{"formula": "HfSnZn₂", "sg": "P4/mmm", "xc": "r²SCAN", "elastic tensor component C11 [GPa]": 189, "elastic tensor component C12 [GPa]": 77.5, "elastic tensor component C13 [GPa]": 60.9, "elastic tensor component C33 [GPa]": 179, "elastic tensor component C44 [GPa]": 60.7, "elastic tensor component C66 [GPa]": 60.6}
{"formula": "BaCuF₈Pd₂", "sg": "P1̄", "xc": "r²SCAN", "Pugh ratio (K/G)": 2.81, "longitudinal elastic wave velocity (vl) [km s⁻¹]": 3.75, "transverse elastic wave velocity vt [km s⁻¹]": 1.85, "average sound speed v_avg [km s⁻¹]": 2.07, "Debye characteristic temperature [K]": 251, "minimum phonon thermal conductivity [W/m·K]": 0.68}
{"formula": "C₁₆H₁₆N₂O₅Zn", "sg": "P1̄", "xc": "r2SCAN+rVV10", "H–O nearest-neighbor distance [Å]": 0.97, "H–C nearest-neighbor distance [Å]": 1.08, "C–O nearest-neighbor distance [Å]": 1.25, "closest C–C contact distance [Å]": 1.33, "N–C nearest-neighbor distance [Å]": 1.34, "Zn–O nearest-neighbor distance [Å]": 1.98}
{"formula": "Ac5Sn2O12", "sg": "C2/m", "xc": "r²SCAN", "average volume per atom [Å^3/atom]": 17.2}
{"formula": "Ga₄In₅Mg", "sg": "P4/mmm", "xc": "r²SCAN", "remark": "elastically unstable", "theoretical density [g cm⁻³]": 6.47}
{"formula": "RbLiMgS2", "sg": "I-4m2", "xc": "r²SCAN", "elastic tensor component C11 [GPa]": 71.3, "elastic tensor component C12 [GPa]": 8.9, "elastic tensor component C13 [GPa]": 13.5, "elastic tensor component C33 [GPa]": 44.8, "elastic tensor component C44 [GPa]": 9.2, "elastic tensor component C66 [GPa]": 24.2}
{"formula": "Sc5Pt4Al", "sg": "P4/mmm", "xc": "r²SCAN", "ratio of absorption cross-section to particle volume for a small sphere suspended in water at wavelengths of 400 to 700 nm [μm²/μm³]": 27, "ratio of absorption cross-section to particle volume for a small sphere suspended in water at wavelengths of 700 to 1350 nm [μm²/μm³]": 6.6}
{"formula": "Br₆H₈P₂V", "sg": "I4/m", "xc": "r2SCAN+rVV10", "in-plane (ab) electron effective mass [mₑ]": 3.8, "effective electron mass in the c direction [mₑ]": 2.8}
{"formula": "MgPt₄Sc₂Y", "sg": "R3̄m", "xc": "r²SCAN", "partial DOS of Y 4d states at EF per eV and Y atom": 0.68, "partial DOS of Sc 3d states at EF per eV and Sc atom": 0.74, "partial DOS of Pt 5d states at EF per eV and Pt atom": 0.20}
{"formula": "L12 AlCu₃", "xc": "r²SCAN", "ratio of absorption cross-section to particle volume for a small sphere suspended in water at wavelengths of 400 to 700 nm [μm²/μm³]": 25, "ratio of absorption cross-section to particle volume for a small sphere suspended in water at wavelengths of 700 to 1350 nm [μm²/μm³]": 0.74}
{"formula": "Al₆Ga₂Sr", "sg": "P4/mmm", "xc": "r²SCAN", "DOS at EF [per eV per atom]": 0.37}
{"formula": "AgCa₄Ir", "sg": "C2/c", "xc": "r²SCAN", "Im ε_inter at ħω = 3 eV": 5.2, "Im ε_inter at ħω = 5 eV": 3.6}